Calculations on zinc blende GaN co-doped with 12.5% Zn and 12.5% Hf on the cation sites (fully relaxed, single Ga36Zn6Hf6N48 SQS) with r2SCAN+rVV10 yield an effective coordination of N atoms of 4.0 and an average bond length of N of 1.970 Å.